Simulation summary

We ran r²SCAN ΔSCF on r²SCAN+rVV10 geometries on a C atom (in C8H17Cu2N2; bonded to 3 H and C; C-C 1.51 Å) of the adsorbed product of the step O-H* + [Cu(iPr-amd)]2 → O-Cu2(iPr-amd)* + HiPr-amd (iPr-amd = N,N'-diisopropylacetamidinato) on hydroxyl-covered (0001) face of alpha-Al2O3 bearing 15.3 bridged OH groups per square nanometre (areal coverage of 0.73 per square nanometer) (remark: not checked against measurements; the product may have lower forms) and found that its core-level C 1s binding-energy shift (relative to C bonded to 3 H and C in gaseous [Cu(iPr-amd)]2, C-C 1.53 Å) is -0.07 eV, its initial-state part of the C 1s shift (relative to C bonded to 3 H and C in gaseous [Cu(iPr-amd)]2, C-C 1.53 Å) is 0.50 eV and its final-state (screening) part of the C 1s shift (relative to C bonded to 3 H and C in gaseous [Cu(iPr-amd)]2, C-C 1.53 Å) is -0.57 eV.

When a C atom (in C4HF6; bonded to H, F and 2 C) of reacted hexafluorobutadiene (turned into C4HF6 (with H from the slab, on Hf and O)) on HfO2(001) (monoclinic, hydroxylated, bridging OH at 7.6 nm⁻²) (areal coverage of 0.95 per square nanometer) is calculated with PBEsol ΔSCF on r²SCAN+rVV10 geometries (remark: not checked against measurements; other products may be lower), the core-level shift of C 1s relative to C bonded to 2 C and F in gaseous C4F6 is -1.33 eV.

When a C atom (in a molecule with no bond to the surface; bonded to H, C and N; 0.5 Å above the adsorbate-free surface's top heavy atom) of intact adsorbed imidazole on α-cristobalite SiO2(101) with 2.4 OSiMe3 and 2.4 OH per nm² (coverage 0.61 per nm²) is calculated with PBEsol ΔSCF on r²SCAN+rVV10 geometries (remark: not checked against measurements; one of several forms of this termination), the core-level C 1s binding-energy shift (relative to C bonded to H, C and N in gaseous imidazole, 1.37 and 1.37 Å from its heavy neighbours) is -0.58 eV.